DFT results

According to DFT-PBEsol, InB2P3 [No. 44] has a mass density of 4.203 g/cm³, an average nearest-neighbor distance of 2.066 Å, a unit-cell edge length a of 3.408 Å, a b-axis length of 10.45 Å, a c-axis lattice parameter of 5.087 Å and a B-site bond length averaged over the 4 nearest neighbours of 2.012 Å.

At the PBE+D3(BJ) level, ReV2WS8 [No. 187] shows a mass density of 6.056 g/cm³, an average nearest-neighbor distance of 2.369 Å, a unit-cell edge length a of 3.150 Å, a c-axis lattice parameter of 23.25 Å and a V-site bond length averaged over the 6 nearest neighbours of 2.342 Å.